Computed values

compound, space group, case, theory, remark, E_f [eV per atom], measured
O5Ta2, C2/m, starting from the C2 structure, DFT-PBE, doubtful: it includes the strain energy of another functional's geometry, -2.9, "O5Ta2 (phase not stated): formation enthalpy -2091.6 kJ/mol, or -3.0969 eV/atom (298 K)"
BaI3K, Pnma, -, WC, -, -2.0, -
Ga2Se3, R-3m, -, PBE+D3(BJ), -, -0.5, Ga2Se3 (phase not stated): formation enthalpy -405.85 kJ/mol (298 K)
AgTa3W4, Pm, -, PW91, doubtful: it includes the strain energy of another functional's geometry, 0.1, -
La2ScMo, Pmm2, -, MACE-MPA-0 (machine-learned potential), doubtful: it relaxed to a cell whose proportions differ from the given one's by over 8%, 0.4, -
Sr2IrCoO6, I4/m, -, optB88-vdW, doubtful: it includes the strain energy of another functional's geometry, -2.0, -
CN2VZr2, P-3m1, -, SevenNet-0 (machine-learned potential), -, -1.1, -
C2GeSi2Sn, P3m1, -, rev-vdW-DF2, doubtful: it includes the strain energy of another functional's geometry, 0.4, -
Al3N8Ta3, Pm, -, rev-vdW-DF2, doubtful: it includes the strain energy of another functional's geometry, -1.3, -
O4SZn2, P2/c, -, DFT-PBE, -, -1.1, -
CaSnO2Se, Amm2, -, DFT (r2SCAN), doubtful: it includes the strain energy of another functional's geometry, -1.7, -
AlInN3Sc, Cm, -, DFT-PBEsol, -, -1.1, -